Computed values

1. Ga-Zn-O in the amorphous phase (Ga:Zn at. ratio 1:5), O atom (bonded to 1 Ga and 2 Zn; 3.02 Å from the defect) at an O vacancy holding one H (charge -1; as H on metal; the missing O was bonded to 4 Zn; nearest metals Zn at 1.6 Å, Zn at 1.7 Å, Zn at 1.7 Å, Zn at 2.2 Å and Zn at 3.5 Å): HSE06 on r2SCAN geometries (remark: such values missed their lab check; a learned potential made the glass; metals trap two of the electrons, and in HSE06 such forms are almost never as stable as charge +1; the sign means little, as η is near 1) ¹⁷O quadrupolar coupling constant C_Q 3.57 MHz
2. In-Zn-O in the amorphous phase (In:Zn at. ratio 5:1), O atom (bonded to 4 In; 3.35 Å from the defect) (the lower in coupling of 2 such) at an O vacancy with one H 3.7 Å away (charge -1; as H on metal; the missing O was bonded to 3 In; the metals nearest to the vacant site are In at 1.9 Å, In at 2.0 Å, In at 2.4 Å, In at 2.7 Å and Zn at 4.0 Å): LAK on r2SCAN geometries (remark: such values missed their lab check; a learned potential made the glass; the structure isn't a minimum in HSE06; it may ionize in a larger cell; metals trap two of the electrons, and in HSE06 such forms are almost never as stable as charge +1) ¹⁷O quadrupolar coupling constant C_Q 1.25 MHz
3. amorphous In-Ga-Zn oxide (In:Ga:Zn = 3:2:1), O atom (bonded to 2 In and 2 Zn; 3.71 Å from the defect) at an O vacancy holding one H (charge -1; as H on metal; the missing O was bonded to 2 In, 1 Ga and 1 Zn; nearest metals Ga at 1.9 Å, Zn at 2.1 Å, In at 2.2 Å, In at 2.4 Å and In at 3.6 Å): LAK on r2SCAN geometries (remark: such values missed their lab check; a learned potential made the glass; it may ionize in a larger cell; metals trap two of the electrons, and in HSE06 such forms are almost never as stable as charge +1) ¹⁷O quadrupolar coupling constant C_Q -1.62 MHz
4. amorphous In-Ga-Zn oxide (In:Ga:Zn = 1:1:4), O atom (bonded to 1 In, 1 Ga and 2 Zn; 3.72 Å from the defect) at interstitial H (charge +1; as a hydroxyl; nearest metals Zn at 2.4 Å, In at 2.5 Å, Zn at 2.5 Å, In at 2.6 Å and Zn at 2.7 Å): r2SCAN meta-GGA (remark: such values missed their lab check; a learned potential made the glass; includes a lasting rearrangement of the glass) ¹⁷O quadrupolar coupling constant C_Q 3.61 MHz, η_Q 0.36
5. amorphous form of In₂O₃, O atom (bonded to 3 In; 3.58 Å from the defect) at an O vacancy with one H 2.8 Å away (charge -1; as H on metal; the missing O was bonded to 4 In; the metals nearest to the vacant site are In at 1.8 Å, In at 2.1 Å, In at 2.1 Å, In at 2.6 Å and In at 3.7 Å): r2SCAN meta-GGA (remark: such values missed their lab check; a learned potential made the glass; it may ionize in a larger cell; metals trap two of the electrons, and in HSE06 such forms are almost never as stable as charge +1) ¹⁷O quadrupolar coupling constant C_Q 5.72 MHz, η_Q 0.64
6. amorphous phase of In-Ga-Zn-O with 1:4:1 cation stoichiometry, O atom (bonded to 2 Ga and 1 Zn; 3.42 Å from the defect) at an O vacancy (charge +2; the missing O was bonded to 1 In, 2 Ga and 1 Zn; nearest metals Ga at 1.9 Å, Zn at 2.2 Å, In at 2.3 Å, Ga at 2.4 Å and Ga at 3.5 Å): r2SCAN meta-GGA (remark: such values missed their lab check; a learned potential made the glass; includes a lasting rearrangement of the glass) ¹⁷O quadrupolar coupling constant C_Q 3.83 MHz, η_Q 0.74
7. amorphous In-Zn oxide (In:Zn = 1:3), O atom (bonded to 2 In and 2 Zn; 2.50 Å from the defect) at an O vacancy holding two H (charge +2; as one H on metal and a hydroxyl; the missing O was bonded to 3 In and 1 Zn; nearest metals Zn at 1.7 Å, In at 2.0 Å, In at 2.6 Å, In at 3.0 Å and In at 3.6 Å): r2SCAN meta-GGA (remark: such values missed their lab check; a learned potential made the glass) ¹⁷O quadrupolar coupling constant C_Q -2.59 MHz, η_Q 0.63
8. Ga-Zn-O in the amorphous phase (Ga:Zn at. ratio 1:2), O atom (bonded to 1 Ga and 2 Zn; 2.77 Å from the defect) at interstitial H (charge +1; as a hydroxyl; nearest metals Zn at 2.4 Å, Zn at 2.4 Å, Zn at 2.4 Å, Ga at 2.6 Å and Zn at 2.8 Å): LAK on r2SCAN geometries (remark: such values missed their lab check; a learned potential made the glass; includes a lasting rearrangement of the glass) ¹⁷O quadrupolar coupling constant C_Q 4.92 MHz